PET-OMat-S (machine-learned potential) run on Mg2Hg2S3Se (P3m1) finished: bulk modulus B = 49 GPa
SevenNet-0 (machine-learned potential) run on Zr2Co2FeNi (C2/m) finished: bulk modulus B = 165 GPa
PBEsol run on HgZn2S3 (P63mc) finished: bulk modulus B = 70 GPa
GFN1-xTB (tight binding) run on In4AsP3 (Cm) finished: bulk modulus B = 64 GPa
PBEsol run on GaB3N3P (R3m) finished: bulk modulus B = 226 GPa
PET-OMat-S (machine-learned potential) run on MgHg4S3Te2 (I-4m2) finished: bulk modulus B = 42 GPa
PET-OMat-S (machine-learned potential) run on Zn4SeTe3 (P3m1) finished: bulk modulus B = 45 GPa
BEEF-vdW run on Zn3STe2 (Imm2) finished: bulk modulus B = 47 GPa
PBEsol run on GeSiS4 (I-4) finished: bulk modulus B = 24 GPa
PBEsol run on CaAg3B (P-6m2) finished: bulk modulus B = 82 GPa
EAM (force field) run on Ta2W3Ti2 (R-3m) finished: bulk modulus B = 203 GPa
SevenNet-l3i5 (machine-learned potential) run on LaY2Rh3C6 (C2) finished: bulk modulus B = 135 GPa
PBEsol run on Ca2Sn2SiP (P4mm) finished: bulk modulus B = 43 GPa
PBEsol run on SrCa2LiN (P4/mmm) finished: bulk modulus B = 37 GPa
r2SCAN run on Ta2SiC (P63/mmc) finished: bulk modulus B = 236 GPa
PBEsol run on CuCdAlS3 (Cm) finished: bulk modulus B = 78 GPa
PET-OMAD-S (machine-learned potential) run on In4AlSb5 (I-4m2) finished: bulk modulus B = 43 GPa
PET-OMat-S (machine-learned potential) run on K4Rb2Au4BrCl (I-4m2) finished: bulk modulus B = 14 GPa
SevenNet-0 (machine-learned potential) run on Mg3HgO4 (Cmmm) finished: bulk modulus B = 153 GPa
PET-MAD-S 1.6 (machine-learned potential) run on Ta2NbW3C4 (Pm) finished: bulk modulus B = 281 GPa
PET-OMat-S (machine-learned potential) run on Mg3Hg3S4Se2 (P4mm) finished: bulk modulus B = 58 GPa
BLYP run on LuCuO2 (R-3m) finished: bulk modulus B = 111 GPa
PET-OMat-S (machine-learned potential) run on NaAlAsH (P63mc) finished: bulk modulus B = 35 GPa
HSE06 run on TiPd2In (Fm-3m) finished: bulk modulus B = 157 GPa